A (110)-oriented surface of cubic lithium scandium iridium antimonide (LiScIrSb) (F-43m) was studied in r2SCAN meta-GGA, where its work function Φ equals 2.59 eV.

Within r2SCAN meta-GGA, the (111) surface of CaNi3B (Pm-3m) is found to have a work function Φ of 3.13 eV.

Within r2SCAN meta-GGA, a (10-10)-oriented hexagonal CHf4N3 surface (P6_3mc) is found to have a work function Φ of 2.99 eV.

a (10-12)-oriented hexagonal Ir-Sn compound IrSn surface (P-62m) was studied in r2SCAN meta-GGA, where its work function Φ equals 4.71 eV.

Within r2SCAN meta-GGA, a (121)-oriented surface of orthorhombic samarium nickel boride (SmNiB4) (Pbam) (ISPIN = 1) is found to have a work function Φ of 3.68 eV.

The (01-11) surface of TaMo2 (P-3m1) was studied in r2SCAN meta-GGA, where its work function Φ equals 4.59 eV.

A (210)-oriented surface of cubic copper monosulfide (CuS) (F-43m) was studied in r2SCAN meta-GGA, where its work function Φ equals 5.84 eV.

A (101)-oriented surface of tetragonal lanthanum ruthenium nitride (La3RuN5) (P4/ncc) was studied in r²SCAN+rVV10, where its work function Φ equals 3.02 eV.

Within DFT (PBEsol), the (100) surface of Ca3YO4 (I4/mmm) is found to have a work function Φ of 2.80 eV.

Within DFT (PBEsol), a (103)-oriented surface of tetragonal yttrium copper silicide (YCu2Si2) (I4/mmm) is found to have a work function Φ of 4.21 eV.

Within r²SCAN+rVV10, a (112)-oriented surface of tetragonal scandium aluminum silicide (Sc2Al5Si) (P4/mmm) is found to have a work function Φ of 4.36 eV.

A (010)-oriented surface of orthorhombic lithium palladium hydride (LiPd3H4) (Pbam) was studied in DFT (PBEsol), where its work function Φ equals 4.14 eV.

A (001)-oriented surface of tetragonal lithium tin germanide (Li3SnGe2) (I4_1/a) was studied in r²SCAN+rVV10, where its work function Φ equals 3.96 eV.

A (201)-oriented surface of tetragonal hafnium rhenium boride (Hf2ReB2) (P4/mbm) was studied in r2SCAN meta-GGA, where its work function Φ equals 4.29 eV.

a (211)-oriented cubic Mg-Rh-Al compound Mg3Rh4Al surface (Im-3m) was studied in r2SCAN meta-GGA, where its work function Φ equals 4.16 eV.

Within r2SCAN meta-GGA, the (001) surface of Sc4SbSeI4 (P2/m) is found to have a work function Φ of 3.81 eV.

Within r2SCAN meta-GGA, a (100)-oriented surface of orthorhombic calcium tungsten nitride (Ca3WN3) (Cmcm) is found to have a work function Φ of 2.28 eV.

Within DFT (PBEsol), the (115) surface of Pd2Ag11Zn7 (P4/mmm) is found to have a work function Φ of 4.69 eV.

a (10-10)-oriented hexagonal Ho-Fe-Cu-Sn compound Ho3Fe6Cu2Sn4 surface (P6_3mc) was studied in DFT (PBEsol), where its work function Φ equals 3.17 eV.

Within r2SCAN meta-GGA, a (211)-oriented tetragonal W-Re compound WRe surface (P4/nmm) is found to have a work function Φ of 4.37 eV.

Within r2SCAN meta-GGA, a (107)-oriented tetragonal IRb2Sb2Zn2 surface (I4/mmm) is found to have a work function Φ of 4.05 eV.

Within r2SCAN meta-GGA, a (01-11)-oriented surface of trigonal scandium titanium carbide (Sc2TiC3) (P-3m1) is found to have a work function Φ of 2.92 eV.

Within r2SCAN meta-GGA, a (110)-oriented L12 In3Y surface is found to have a work function Φ of 3.94 eV.

Within r²SCAN+rVV10, a (011)-oriented surface of orthorhombic magnesium antimonide (MgSb2) (Immm) is found to have a work function Φ of 4.61 eV.